Computed values

[LAK on r2SCAN geometries] a-InGaZnO4 cooled at a rate of 3 × 10¹² K/s, Ga atom (bonded to 4 O; 3.71 Å from the defect) at an O vacancy holding one H (charge +1; as H on metal; the missing O was bonded to 1 In, 1 Ga and 1 Zn; nearest metals Ga at 1.9 Å, Zn at 1.9 Å, In at 2.2 Å, Ga at 3.5 Å and Ga at 3.5 Å) (remark: such values missed their lab check; a learned potential made the glass): ⁷¹Ga quadrupole coupling constant (C_Q) = -24.9 MHz